Relaxed structures from a DFT study of the gas-phase ligand exchange ZrCl4 + Ga(CH3)3 → Zr(CH3)Cl3 + Ga(CH3)2Cl

They can include metastable forms and fragments. Learned potentials proposed many of the starting structures.

The products' complex (3 C, 4 Cl, 1 Ga, 9 H and 1 Zr atoms, singlet), relaxed in ωB97X-D3(BJ):
18
pbc="F F F"
Zr -2.226 0.159 0.108
Cl -3.574 1.876 0.934
Cl -3.826 -1.038 -1.117
Cl -0.644 -0.228 -1.825
Cl -0.174 1.49 0.929
Ga 1.295 0.5 -0.627
C 1.968 -1.116 0.231
H 2.412 -1.796 -0.511
H 1.155 -1.647 0.747
H 2.741 -0.867 0.975
C -1.957 -1.306 1.684
H -2.937 -1.696 2.006
H -1.372 -2.149 1.272
H -1.425 -0.889 2.554
C 2.032 1.959 -1.683
H 2.516 1.575 -2.595
H 1.234 2.656 -1.977
H 2.785 2.516 -1.104

The reactants' complex (3 C, 4 Cl, 1 Ga, 9 H and 1 Zr atoms, singlet), relaxed in ωB97X-D3(BJ):
18
pbc="F F F"
Zr -1.664 -0.498 1.083
Cl -3.19 0.991 2.029
Cl -3.028 -2.357 0.74
Cl -0.39 -1.154 2.944
Cl -1.891 0.394 -1.268
Ga 0.416 0.257 -0.617
C 0.182 1.454 1
H -0.595 1.52 1.781
H 0.144 2.44 0.512
H 1.13 1.362 1.552
C 1.638 0.853 -2.008
H 1.449 1.905 -2.269
H 2.681 0.766 -1.666
H 1.523 0.242 -2.916
C 0.338 -1.728 -0.221
H 1.292 -1.949 0.282
H -0.405 -2.365 0.288
H 0.37 -2.134 -1.245
